| Formula | System | Method | Remark | Result |
|---|---|---|---|---|
| surface reaction SiHOC(CH3)(CHC(CH3)(O))_ads → acac_ads + SiH_ads on Ru(10-11) | acac: acetylacetonate | rev-vdW-DF2 | this method missed its lab check | activation barrier from the adsorbed reactant 0.34 eV |
| breakdown of Mo(C2H5)F already adsorbed on molybdenum (110) into MoF* and C2H5* | - | optB88-vdW//rev-vdW-DF2 | the same calculation in rev-vdW-DF2 missed its lab check | activation barrier from the adsorbed reactant 0.60 eV |
| elementary step Ni(PF3)4* → Ni(PF3)3* + PF3* over the Al/Ni termination of NiAl(110) after deposition of 12.2 Al atoms per nm² | cell cross-section 1.64 nm^2 | optB88-vdW//rev-vdW-DF2 | the same calculation in rev-vdW-DF2 missed its lab check on clean surfaces' barriers | activation barrier from the adsorbed reactant 0.94 eV; energy of the transition state relative to the gas-phase reactant 0.29 eV; energy of the transition state less that on the clean surface, both relative to the gas -0.28 eV |
| the reaction SiH3N(C(CH3)(NCH(CH3)2))(CH(CH3)2)* → SiH2N(C(CH3)(NCH(CH3)2))(CH(CH3)2)* + H* on Ni/Si-terminated NiSi(111) | - | RPBE//rev-vdW-DF2 | the reactant is unbound in this method, so this means little | activation barrier from the adsorbed reactant 0.35 eV |
| reaction Rh(acac)(cod)* → Rh(cod)* + acac* on Rh(111) precovered with 5.7 NH per nm² | 1.57 nm² cell, acac: acetylacetonate, cod: 1,5-cyclooctadiene | rev-vdW-DF2 | this method missed its lab check on clean surfaces' barriers | activation barrier from the adsorbed reactant 1.07 eV; energy of the transition state relative to the gas-phase reactant -0.22 eV |
| Ti(CH3)(NH)Cl3* → Ti(NH)Cl3* + CH3* on N/Ti-terminated TiN(100) | - | rev-vdW-DF2 | this method missed its lab check | activation barrier from the adsorbed reactant 0.95 eV |
| dissociation of adsorbed AlH3Cl into adsorbed AlH2Cl and H on the Al/Ir-terminated IrAl(110) surface | - | rev-vdW-DF2 | this method missed its lab check; a bond is so stretched that an adsorbate may be little more than its pieces; the barrier may be too low, as DFT didn't follow the whole path | activation barrier from the adsorbed reactant 0.22 eV |
| reaction Al(CH3)* → Al* + CH3* on Al-terminated Al3Ta(110) | - | r2SCAN+rVV10//rev-vdW-DF2 | the same calculation in rev-vdW-DF2 missed its lab check | activation barrier from the adsorbed reactant 0.65 eV |